First-principles data

According to DFT-PBE, TiO2 in P3221 (+1.6% biaxial strain in the (0001) plane) has an E_strain of 2.118 meV atom⁻¹ and an average of the two in-plane principal stresses (tension taken as positive) of 1.114 GPa.
According to MACE-MPA-0 (machine-learned potential), TiWSi4 in Amm2, #38 (-2.4% uniaxial strain along [001]) (remark: doubtful: it relaxed to a cell whose proportions differ from the given one's by over 8%) has an E_strain of 3.068 meV atom⁻¹ and a uniaxial stress σ (positive in tension) of -3.055 GPa.
At the DFT (LDA) level, ordered In0.5Al0.5N in P3m1, #156 (+2% biaxial strain in the (0001) plane) shows an E_strain of 9.963 meV atom⁻¹ and an average of the two in-plane principal stresses (tension taken as positive) of 6.093 GPa.
According to PET-OMAD-S (machine-learned potential), monoclinic LiYO2 (-2.4% uniaxial strain along [010]) has an E_strain of 2.950 meV atom⁻¹ and a uniaxial stress σ (positive in tension) of -3.049 GPa.
At the PET-OMAD-S (machine-learned potential) level, Nb5V2C3N4 in Imm2, #44 (+2.4% biaxial strain in the (001) plane) shows an E_strain of 18.24 meV atom⁻¹ and an average of the two in-plane principal stresses (tension taken as positive) of 11.42 GPa.
According to PBEsol+U, ordered ZnS0.5Se0.5 in P-4m2, #115 (+2.4% uniaxial strain along [001], other dimensions held) has an E_strain of 2.233 meV atom⁻¹ and a uniaxial stress σ (positive in tension) of 2.314 GPa.
At the DFT-PBEsol level, ordered Hf0.25Zr0.75Se2 in C2/m, #12 (+2.4% uniaxial strain along [100], other dimensions held) shows an E_strain of 2.768 meV atom⁻¹ and a uniaxial stress σ (positive in tension) of 1.515 GPa.
At the EDIP (force field) level, 4H-silicon carbide in P63mc, #186 (+1.6% biaxial strain in the (11-20) plane, other dimensions held) shows an E_strain of 9.192 meV atom⁻¹ and an average of the two in-plane principal stresses (tension taken as positive) of 8.686 GPa.
At the PET-OMat-S (machine-learned potential) level, Hf2Ti3CN4 in C2/m, #12 (+2% biaxial strain in the (100) plane) shows an E_strain of 14.19 meV atom⁻¹ and an average of the two in-plane principal stresses (tension taken as positive) of 10.24 GPa.
At the DFT-PBEsol level, Ag3AuCu2Sn2 in Amm2, #38 (-1.5% biaxial strain in the (001) plane) (remark: doubtful) shows an E_strain of 2.226 meV atom⁻¹.
According to MACE-MPA-0 (machine-learned potential), AgCu3In2 in Amm2, #38 (+2.4% biaxial strain in the (001) plane) has an E_strain of 4.483 meV atom⁻¹ and an average of the two in-plane principal stresses (tension taken as positive) of 1.800 GPa.
According to SevenNet-0 (machine-learned potential), B27-titanium monoboride (+4.5% shear strain between [001] and [010]) has an E_strain of 8.188 meV atom⁻¹ and a shear stress of 5.492 GPa.
According to DFT-r2SCAN, barium hexafluorostannate in R-3, #148 (+1.5% biaxial strain in the (0001) plane) (remark: doubtful) has an E_strain of 1.086 meV atom⁻¹ and a hole effective mass (harmonic mean over directions) of 7.847 m₀.
At the DFT-PBEsol level, Co4GeSi3 in R3 (-3% biaxial strain in the (10-10) plane) shows an E_strain of 27.47 meV atom⁻¹ and an average of the two in-plane principal stresses (tension taken as positive) of -13.95 GPa.
At the DFT-PBEsol level, ordered In0.5Al0.5Sb in P-4m2, #115 (+1% biaxial strain in the (001) plane) shows an E_strain of 1.310 meV atom⁻¹ and an average of the two in-plane principal stresses (tension taken as positive) of 0.656 GPa.
According to RPBE, ordered ZnSe0.5Te0.5 in P-4m2, #115 (+1% biaxial strain in the (100) plane, other dimensions held) has an E_strain of 1.326 meV atom⁻¹ and an average of the two in-plane principal stresses (tension taken as positive) of 1.017 GPa.